DFT results

bare Cu(111), reaction C4H7O2* → C3H7* + CO2 at a full inhibitor layer of butanoic acid (bound by nPrCOOH → C4H7O2* + ½ H2; 6.1 per nm²), 1.48 nm² cell by RPBE//r2SCAN+rVV10 (remark: r2SCAN+rVV10 missed its lab check on layers' densities and losses) → activation barrier 3.33 eV, reaction energy (to the separated products) 1.27 eV
α-cristobalite SiO2(101) with 4.9 OCH3 per nm², reaction OMe* + HfCl4 → Cl* + HfCl3(OMe), 1.63 nm² cell by HSE06-D3(BJ)//r2SCAN+rVV10 (remark: r2SCAN+rVV10 missed its lab check on barriers) → activation barrier (from the adsorbed state) 1.40 eV, transition-state energy (relative to the separated reactants) 0.35 eV
Rh (111), bare, reaction Hf(NMe2)4 → C8H23HfN4* + H* (by C-H scission; Hf(NMe2)4 = tetrakis(dimethylamido)hafnium), lateral cell area: 0.99 nm² by r2SCAN+rVV10 (remark: this method missed its lab check on barriers; crowded by its periodic images; r2SCAN+rVV10's magnetism here may be an artefact) → activation barrier (from the adsorbed state) 0.43 eV, transition-state energy (relative to the separated reactants) -3.63 eV
bare C54-TiSi2(001) slab, reaction Mo(PhEt)2 → C16H19Mo* + H* (by C-H scission; Mo(PhEt)2 = bis(ethylbenzene)molybdenum), lateral cell area: 1.57 nm² by optB88-vdW//r2SCAN+rVV10 (remark: r2SCAN+rVV10 missed its lab check on barriers; a higher saddle may lie on the way; crowded by its periodic images; the adsorbed molecule has a nearly broken bond; the slab has a lower form) → activation barrier (from the adsorbed state) 0.32 eV
amorphous HfO2 with 6.7 OH/nm², reaction C3H7O* + H2O → iPrOH + OH* at a full inhibitor layer of isopropanol (bound by iPrOH + OH* → C3H7O* + H2O; 5.0 per nm²), lateral cell area: 1.19 nm² by HSE06-D3(BJ)//r2SCAN+rVV10 (remark: r2SCAN+rVV10 missed its lab check on layers' densities and losses; an unconfirmed saddle; one patch of a glass that a learned potential made; the top comes before the co-reactant splits) → activation barrier (from the adsorbed state) 0.83 eV, transition-state energy (relative to the separated reactants) 0.11 eV
hydroxylated m-ZrO2(-111) surface (4.5 bridging OH/nm²), reaction MoO2(acac)2 → MoO2(acac)* + acac* (MoO2(acac)2 = bis(acetylacetonato)dioxomolybdenum), lateral cell area: 1.33 nm² by r2SCAN+rVV10 (remark: this method missed its lab check on barriers; a lower path may exist; includes a rearrangement of the surface; the saddle may be that of another motion) → activation barrier (from the adsorbed state) 1.03 eV
β-Si3N4(0001) with 6.0 OH and 6.0 NH per nm², carrying the product of Ru(chd)(CO)3 → Ru(chd)(CO)2* + CO, reaction Ru(chd)(CO)2* + H2 → RuH(CO)2(chd·H)* (and then RuC8H10O2 leaves to the gas), lateral cell area: 1.50 nm² by r2SCAN+rVV10 (remark: not checked against measurements; a higher saddle may lie on the way; a lower path may exist; an unconfirmed saddle; the adsorbed and transition states count from slightly different forms of the surface; the reference surface relaxed to a lower form; the saddle may be that of another motion; the slab has a lower form) → activation barrier (from the adsorbed state) 0.90 eV, largest barrier from a minimum on the path itself 1.06 eV
bare TiN(100), reaction [C5H4N]* + Mo(cht)(CO)3 → [C5H4N]Mo(cht)(CO)2* + CO (Mo(cht)(CO)3 = tricarbonyl(cycloheptatriene)molybdenum) at a full inhibitor layer of pyridine (bound by pyridine → C5H4N* + ½ H2; 4.5 per nm²), 1.78 nm² cell by optB88-vdW//r2SCAN+rVV10 (remark: not checked against measurements; from a constrained structure, not a true saddle; its electronic state is in doubt) → activation barrier (from the adsorbed state) 5.79 eV
AlN(0001), with NH2 on three in four of the top Al atoms and NH3 on the rest, carrying the product of N-H* + Ru(EtCp)(NC4H4) → N-Ru(EtCp)* + pyrrole, reaction Ru(EtCp)* + H2 → RuH* + EtCpH, lateral cell area: 1.00 nm² by optB88-vdW//r2SCAN+rVV10 (remark: not checked against measurements; a higher saddle may lie on the way; the polar slab has an unscreened field; the precursor's own reaction is doubtful) → activation barrier (from the adsorbed state) 1.20 eV, transition-state energy (relative to the separated reactants) 1.09 eV
amorphous Al2O3 with 7.2 OH per nm², carrying the product of Ru(chd)(CO)3 → Ru(chd)(CO)2* + CO, reaction Ru(chd)(CO)2* + H2 → Ru(chd)(CO)2(H2) (which leaves the surface), 1.11 nm² cell by r2SCAN+rVV10 (remark: not checked against measurements; one patch of a glass that a learned potential made; the saddle may be that of another motion; the slab has a lower form) → activation barrier (from the adsorbed state) 0.73 eV, transition-state energy (relative to the separated reactants) 0.62 eV
Ru (10-10), bare, reaction [C5H14NSi]* + Ru(EtCp)2 → EtCp* + [C5H14NSi]Ru(EtCp)* (Ru(EtCp)2 = bis(ethylcyclopentadienyl)ruthenium) at a full inhibitor layer of (dimethylamino)trimethylsilane (bound by SiMe3(NMe2) → SiC5H14N* + ½ H2; 2.2 per nm²), lateral cell area: 0.92 nm² by r2SCAN+rVV10 (remark: not checked against measurements; from a constrained structure, not a true saddle; its electronic state is in doubt; r2SCAN+rVV10's magnetism here may be an artefact) → activation barrier (from the adsorbed state) 4.81 eV
Si(100) (2×1) reconstructed surface with every dimer atom capped by one Cl, reaction MoCl5 → MoCl4* + Cl* (opening one of the surface's Si-Si bonds), lateral cell area: 1.18 nm² by optB88-vdW//r2SCAN+rVV10 (remark: r2SCAN+rVV10 missed its lab check on barriers; a spin crossing wasn't calculated) → activation barrier (from the adsorbed state) 1.75 eV, transition-state energy (relative to the separated reactants) 1.24 eV
Ru(C6H6)(chd)-exposed amorphous TiO2 (4.1 OH·nm⁻²) carrying O-Ru(C6H6)(chd·H)* from reaction with O-H*, reaction Ru(C6H6)(chd·H)* + H2 → RuH(C6H6)(chd·H)* + H* (with that H on an atom that held the fragment), lateral cell area: 1.46 nm² by r2SCAN+rVV10 (remark: not checked against measurements; a lower path may exist; one patch of a glass that a learned potential made) → activation barrier (from the adsorbed state) 1.19 eV, transition-state energy (relative to the separated reactants) 1.10 eV
amorphous Ta2O5 with 4.7 OH/nm², reaction C2H5O* + H2 → EtOH + H* at a full inhibitor layer of ethanol (bound by EtOH + OH* → C2H5O* + H2O; 4.7 per nm²), lateral cell area: 1.27 nm² by r2SCAN+rVV10 (remark: this method missed its lab check on layers' densities and losses; a higher saddle may lie on the way; an unconfirmed saddle; one patch of a glass that a learned potential made; the slab has a lower form) → activation barrier (from the adsorbed state) 1.25 eV, transition-state energy (relative to the separated reactants) 1.16 eV
amorphous MoO3 with 4.1 OH per nm² (a model of molybdenum's native oxide), carrying the product of O-H* + Ru(EtCp)(NC4H4) → O-Ru(EtCp)* + pyrrole, reaction Ru(EtCp)* + H2 → RuH(EtCp)* + H* (with that H on an atom that held the fragment), lateral cell area: 1.46 nm² by HSE06-D3(BJ)//r2SCAN+rVV10 (remark: not checked against measurements; from a constrained structure, not a true saddle; one patch of a glass that a learned potential made; the precursor's own reaction is doubtful) → activation barrier (from the adsorbed state) 0.68 eV, transition-state energy (relative to the separated reactants) 0.54 eV
Ge(100) (2×1) reconstructed surface with every dimer atom capped by one H, reaction Ge-H* + B2H6 → Ge-B2H5* + H2, lateral cell area: 1.28 nm² by rev-vdW-DF2//r2SCAN+rVV10 (remark: r2SCAN+rVV10 missed its lab check on barriers; a higher saddle may lie on the way; other bonds change too; the saddle may be that of another motion) → activation barrier (from the adsorbed state) 1.26 eV, transition-state energy (relative to the separated reactants) 1.06 eV
bare Pt(111), reaction MoO2(acac)2 → MoO2(acac)* + acac* (MoO2(acac)2 = bis(acetylacetonato)dioxomolybdenum), 1.67 nm² cell by RPBE//r2SCAN+rVV10 (remark: r2SCAN+rVV10 missed its lab check on barriers; a lower path may exist; a structure isn't fully relaxed; the saddle covers only part of the step) → activation barrier (from the adsorbed state) 0.70 eV
H-covered Si0.5Ge0.5(100)-(2×1) in which both atoms of every dimer carry one H each, reaction MoCl5 → MoCl5* (in which the surface's Si-Ge bond parts), lateral cell area: 1.22 nm² by r2SCAN+rVV10 (remark: this method missed its lab check on barriers; a structure isn't fully relaxed; one random arrangement of the alloy; other bonds change too) → activation barrier (from the adsorbed state) 0.76 eV, transition-state energy (relative to the separated reactants) -0.07 eV
W (110), bare, reaction C8H17S* → C8H16 + SH* at a full inhibitor layer of 1-octanethiol (bound by OctSH → C8H17S* + ½ H2; 6.1 per nm²), lateral cell area: 1.48 nm² by RPBE//r2SCAN+rVV10 (remark: r2SCAN+rVV10 missed its lab check on layers' densities and losses; a higher saddle may lie on the way; the saddle may be that of another motion) → activation barrier 2.25 eV
Cu2O(100) slab with 5.6 bridge-bonded OH per nm² (native Cu oxide model), reaction Ru(cymene)(chd) → C16H21Ru* + H* (by C-H scission, and then H2O leaves to the gas, taking the surface's OH with it; Ru(cymene)(chd) = (1,3-cyclohexadiene)(p-cymene)ruthenium), lateral cell area: 1.43 nm² by optB88-vdW//r2SCAN+rVV10 (remark: r2SCAN+rVV10 missed its lab check on barriers; a lower path may exist; crowded by its periodic images) → activation barrier (from the adsorbed state) 1.61 eV
pristine NiSi(010) in the Pnma setting, where b is the smallest lattice parameter, reaction [C4H9S]* + Hf(NMe2)4 → NMe2* + [C4H9S]Hf(NMe2)3 (Hf(NMe2)4 = tetrakis(dimethylamido)hafnium) at a full inhibitor layer of butanethiol (bound by BuSH → C4H9S* + H*; 4.4 per nm²), lateral cell area: 1.13 nm² by rev-vdW-DF2//r2SCAN+rVV10 (remark: not checked against measurements; crowded by its periodic images; from a constrained structure, not a true saddle; the slab has a lower form) → activation barrier (from the adsorbed state) 4.48 eV
amorphous WO3 with 4.1 OH per nm² (a model of tungsten's native oxide) on which MoCl5 has reacted with a surface O-H* to give O-MoCl4* and HCl, reaction MoCl4* + H2 → MoHCl3* + HCl, lateral cell area: 1.46 nm² by optB88-vdW//r2SCAN+rVV10 (remark: not checked against measurements; one patch of a glass that a learned potential made; the precursor's own reaction is doubtful) → activation barrier (from the adsorbed state) 1.05 eV, transition-state energy (relative to the separated reactants) 1.02 eV, reaction energy (from the separated reactants to the adsorbed products) 0.85 eV, reaction energy (from the separated reactants to the separated products) 0.99 eV, desorption energy of the gaseous product 0.14 eV
Co (0001), bare, reaction Ru(chd)(CO)3 → Ru(chd)(CO)2* + CO* (Ru(chd)(CO)3 = tricarbonyl(1,3-cyclohexadiene)ruthenium), lateral cell area: 0.84 nm² by rev-vdW-DF2//r2SCAN+rVV10 (remark: r2SCAN+rVV10 missed its lab check on barriers; a lower path may exist; a structure isn't fully relaxed) → activation barrier (from the adsorbed state) 0.14 eV, transition-state energy (relative to the separated reactants) -2.45 eV
bare cubic TaN(100), distorted, reaction Hacac → acac* + H* (by O-H scission, with the H going to the surface's N; Hacac = acetylacetone (enol)), lateral cell area: 1.54 nm² by optB88-vdW//r2SCAN+rVV10 (remark: r2SCAN+rVV10 missed its lab check on barriers; a lower path may exist; a structure isn't fully relaxed; its electronic state is in doubt; the ideal slab's distortion is peculiar to this cell) → activation barrier (from the adsorbed state) 1.38 eV, transition-state energy (relative to the separated reactants) -1.78 eV